Calculated properties

Cs1 Cu1 O8 Ru2 in No. 148 by r2SCAN meta-GGA => d$_{NN}$(Ru–O) 1.73 Å, d$_{NN}$(Cu–O) 2.02 Å, d$_{NN}$(Cs–O) 3.12 Å
CaYb2SbBr3 in P4/mmm by r²SCAN+rVV10 => d$_{NN}$(Ca–Br) 3.01 Å, d$_{NN}$(Yb–Br) 3.01 Å, d$_{NN}$(Yb–Sb) 3.01 Å
Eu2 H4 Li1 in No. 139 by r2SCAN meta-GGA => d$_{NN}$(Li–H) 1.87 Å, d$_{NN}$(Eu–H) 2.43 Å
Cu2 Ge1 Se1 Te2 in No. 36 by r²SCAN+rVV10 => d$_{NN}$(Cu–Se) 2.38 Å, d$_{NN}$(Ge–Se) 2.47 Å, d$_{NN}$(Cu–Te) 2.54 Å